Formula	Space group	System	Method	Remark	Result
TiTa2	No. 139	-	DFT (LDA)	-	density of states N(E) averaged over approximately EF ± 0.4 eV 1.627 states/eV per atom
Fr2HgF2Cl2	No. 139	(001) face, slab thickness = 8.0 Å	hybrid DFT (HSE06)	-	calculated lowest direct band-gap energy E_dir 5.055 eV
Mg3Ir2Ag	No. 123	(110) face, slab thickness = 4.5 Å	DFT (r2SCAN)	doubtful	density of states N(E) averaged over approximately EF ± 0.2 eV 0.776 states/eV per atom
CuMnBr6	No. 12	-	SOGGA11	doubtful: the cells may differ in a second way, such as a distortion that only some of them made, so their differences needn't come from the stated change	density of states N(E) averaged over approximately EF ± 0.4 eV 0.683 states/eV per atom; spin polarisation in the vicinity of the Fermi level -1.35 %
MgLa3Al2	P4/mmm	(110) surface, 7.9 Å film	hybrid DFT (HSE06)	doubtful: it includes the strain energy of another functional's geometry	γ_surf 0.92 J m-2
CaLaZn	No. 107	(100) face, slab thickness = 3.6 Å	WC	doubtful: it includes the strain energy of another functional's geometry	γ_surf 1.14 J m-2
MgZr2Sn	I4/mmm	-	DFT (r2SCAN)	-	density of states N(E) averaged over approximately EF ± 0.4 eV 0.616 states/eV per atom
Ba4MgZn3Ge4	Imm2	-	SevenNet-0 (machine-learned potential)	-	ΔHf -0.53 eV/atom
Sc2Se	P63/mmc	-	DFT (LDA)	-	density of states N(E) averaged over approximately EF ± 0.4 eV 1.345 states/eV per atom
Zr4RhGa	No. 97	(100) face, slab thickness = 16.6 Å	DFT (LDA)	-	calculated E_gap 0.00 eV
Ba2SnTe3	No. 164	-	DFT (LDA)	-	electron band mass 0.24 mₑ
Sc5GeTe5	C2/m	-	DFT (r2SCAN)	-	lattice parameter a 12.99 angstrom; cell parameter along the b axis 5.815 angstrom; lattice parameter c 8.184 angstrom; density 5.303 g/cm3; mean nearest-neighbour distance 2.820 angstrom; conventional-cell β 108.6 deg
Mg2CoWO6	R3	Ag substituting for Mg (site 1 of 2), 1 in 8	MS-PBEl	-	calculated widest DOS gap near the Fermi level EF 1.377 eV; calculated energy of the lowest unoccupied state relative to the highest occupied state 0.000 eV
Ti5WRu6	No. 71	-	GAM	-	density of states N(E) averaged over approximately EF ± 0.4 eV 0.724 states/eV per atom
InAl3As3Sb	No. 5	neutral As monovacancy (next to 2 Al and 2 In), supercell size: 48 atoms, reference: pure elements	DFT (r2SCAN)	doubtful	ΔEf 3.40 eV
CsLaTe2	C2/m	-	N12-SX	-	calculated E_gap 2.26 eV
ScIr2Ga4	No. 166	(0001) face, slab thickness = 13.8 Å	DFT-PBEsol	-	work function Φ 4.18 eV
Ag2Ga2SeTe3	C2	-	DFT (r2SCAN)	-	electron band mass 0.08 mₑ
TiPt2Al	-	slab model of the (110) surface, thickness of about 8 Å, with substitution of the outermost Al by In	HSE12s	-	calculated E_gap 0.00 eV
NbZnGa	No. 129	(100) face, slab thickness = 9.2 Å	DFT (r2SCAN)	-	γ_surf 2.08 J m-2
LuBiO4	C2/c	-	DFT (r2SCAN)	-	calculated E_gap 0.99 eV
PtPd2Au	No. 12	(11-20) face, slab thickness = 5.6 Å	DFT (r2SCAN)	-	γ_surf 1.73 J m-2
La4IrSe2S	P2/m	-	DFT-PBEsol	-	density of states N(E) averaged over approximately EF ± 0.4 eV 0.691 states/eV per atom
Ta3Ir5	No. 65	neutral Ta monovacancy (next to 8 Ir and 4 Ta), 32 atoms per supercell	DFT (r2SCAN)	-	mean radial displacement of the defect's first coordination shell (positive outward) -0.062 angstrom; largest displacement of a host atom 0.143 angstrom